Compound & System & Method & Remark & Energy of the activated complex relative to the reactant in the gas phase [eV] & Change in transition-state energy from the clean surface, with both energies relative to the gas [eV] \\
\hline
reaction Ru(Me-amd)2(CO)2* → Ru(Me-amd)2(CO)* + CO* on Ru(10-15) precovered with 5.9 CH3 per nm² & 1.69 nm² cell, Me-amd: N,N'-dimethylacetamidinate & RPBE//rev-vdW-DF2 & the saddle has no imaginary mode on a rigid slab; the layer rearranges into a higher form than its reference, and a lower one may exist; the search may have missed a lower arrangement of the layer & 3.82 & 5.21 \\